{"compound": "KSc(CO3)2", "space_group": "R-3", "system": "(10-14) surface", "method": "r2SCAN", "γ_surf [J m⁻²]": 0.5}
{"compound": "tetragonal MgCo3Al8O16", "space_group": "P-4m2", "method": "r2SCAN+U", "volume per atom [Å3/atom]": 10}
{"compound": "monoclinic LiSn2O3(OH)3", "space_group": "Cm", "method": "r2SCAN+rVV10", "shear modulus μ [GPa]": 35, "E [GPa]": 92}
{"compound": "orthorhombic Ca2HfO4", "space_group": "Pbca", "method": "r2SCAN", "heat of formation [eV/atom]": -3.5}
{"compound": "trigonal BeGaAlSbAsTe", "space_group": "P3m1", "method": "r2SCAN+rVV10", "bulk modulus [GPa]": 63}
{"compound": "monoclinic GaVO4", "space_group": "C2/m", "method": "PBEsol", "volume per atom [Å3/atom]": 11}
{"compound": "orthorhombic RbSnCl3", "space_group": "Pnma", "method": "PBEsol", "magnetization M [μB per atom]": 0.0}
{"compound": "monoclinic SrLaScTiO6", "space_group": "Pc", "method": "r2SCAN+U", "crystallographic density Dx [g/cm3]": 5.46, "energy above the convex hull of competing phases [meV per atom]": 0}
{"compound": "monoclinic Al3SbTe2Se", "space_group": "Pc", "method": "r2SCAN+rVV10", "heat of formation [eV/atom]": -0.5}
{"compound": "Na2In2Te3", "space_group": "C2/m", "system": "(131) surface", "method": "r2SCAN", "γ_surf [J m⁻²]": 0.3}
{"compound": "orthorhombic CdTiO3", "space_group": "Pna21", "method": "HSE06", "computed electronic band gap [eV]": 4.0, "experimental value": "CdTiO3 (phase not stated): band gap = 2.8 eV"}
{"compound": "tetragonal HfGe2O6", "space_group": "P42/mnm", "method": "r2SCAN", "high-frequency dielectric constant ε∞": 4.25, "frequency of the softest optical mode at the Brillouin-zone center [cm-1]": 73, "maximum phonon frequency ω_max at Γ (with NAC) [cm-1]": 853}
{"compound": "hexagonal B15C24N13", "space_group": "P-6", "method": "r2SCAN", "volume per atom [Å3/atom]": 9}
{"compound": "cubic Li3YAu12", "space_group": "Im-3m", "method": "r2SCAN", "heat of formation [eV/atom]": -0.4}
{"compound": "Ag2MgP2S6", "space_group": "C2/c", "method": "HSE06", "computed minimum direct energy gap [eV]": 3.71}
{"compound": "trigonal Ta6SnC5", "space_group": "P-3m1", "method": "r2SCAN", "volume per atom [Å3/atom]": 13}
{"compound": "Ag2CdGeS4", "space_group": "I-4", "method": "r2SCAN+rVV10", "shear modulus μ [GPa]": 12, "E [GPa]": 35}
{"compound": "Hg2ScIn3Sn2S12", "space_group": "Imm2", "method": "r2SCAN+rVV10", "magnetization M [μB per atom]": 0.0}
{"compound": "orthorhombic Y12ZrPd12Sn11", "space_group": "Amm2", "system": "interstitial H atom", "method": "r2SCAN", "H–host binding energy for a single guest atom [eV]": 0.78, "relaxation volume Ω_rel of an interstitial hydrogen atom [Å^3]": 0.7, "change in total magnetic moment of the cell on adding one H atom [Bohr magnetons]": 0.92}
{"compound": "tetragonal Ca4Mg2RuO4", "space_group": "I4/mmm", "method": "r2SCAN+rVV10", "remark": "the magnetic order is undecided", "magnetization M [μB per atom]": 0.0}
{"compound": "orthorhombic Hf2Nb3CuSi3", "space_group": "Pnma", "method": "r2SCAN", "shear modulus μ [GPa]": 98, "E [GPa]": 249}
{"compound": "(3 1 0)-oriented cubic PtTlSb surface", "space_group": "F-43m", "method": "r2SCAN+rVV10", "WF [eV]": 4.2}
{"compound": "TaCu3Po3Se", "space_group": "R3m", "method": "r2SCAN", "bulk modulus [GPa]": 34}
{"compound": "(0 1 0)-oriented monoclinic AgCuZnSiS4 surface", "space_group": "Pc", "method": "the study of adsorption in HSE06+D4 (starting from r2SCAN's structures)", "CO adsorption energy (HSE06+D4) [eV]": -0.57}